First-principles data

Within GGA-PBEsol, fergusonite LaNbO4 in C2/c is found to have a minimum distance from O to its nearest neighbors of 1.855 Å and a distance from O to its farthest first-shell neighbor of 1.927 Å.
Within r²SCAN, LaLuY2O6 in Pm is found to have a minimum distance from O to its nearest neighbors of 2.172 Å and a distance from O to its farthest first-shell neighbor of 3.072 Å.
monoclinic CoPt₂CrO₄ in C2/m, #12 was studied in GGA-PBEsol, where its minimum distance from O to its nearest neighbors equals 1.907 Å and its distance from O to its farthest first-shell neighbor equals 1.998 Å.
Within GGA-PBE, monoclinic NbTaAl₂O₈ in Cm, #8 is found to have a minimum distance from O to its nearest neighbors of 1.801 Å and a distance from O to its farthest first-shell neighbor of 2.198 Å.
Within GGA-PBE, monoclinic AlAuSb₄O₁₂ in P2/m, #10 is found to have a minimum distance from O to its nearest neighbors of 1.972 Å and a distance from O to its farthest first-shell neighbor of 2.249 Å.
Within PBE+D3(BJ), aurivilliusite (Hg₂OI) is found to have a minimum distance from O to its nearest neighbors of 2.140 Å and a distance from O to its farthest first-shell neighbor of 2.168 Å.
monoclinic Ti₂LiNaO₄ in C2/m, #12 was studied in GGA-PBEsol, where its minimum distance from O to its nearest neighbors equals 2.030 Å and its distance from O to its farthest first-shell neighbor equals 2.260 Å.
orthorhombic TiZrSrBaO₆ in Pmm2, #25 (+3% (001) biaxial strain) was studied in r²SCAN (remark: doubtful), where its minimum distance from O to its nearest neighbors equals 1.813 Å.